When a Zn atom (neighbours O at 1.90, 1.92 and 1.92 Å; nearest metal Zn at 3.12 Å; 2.57 Å from the defect) at an O vacancy (charge +2; the missing O was bonded to 1 Ga and 3 Zn; nearest metals Zn at 2.0 Å, Zn at 2.4 Å, Zn at 2.6 Å, Ga at 2.6 Å and Zn at 3.0 Å) in amorphous Ga-Zn-O with Ga:Zn = 1:5 is calculated with HSE06 ΔSCF on r2SCAN geometries (remark: not checked against measurements; a learned potential made the glass; without the cell's charged background, about 0.2 eV higher per unit of positive charge), the EB(Zn 2p) − ⟨EB(Zn 2p, defect-free film)⟩ is 0.80 eV.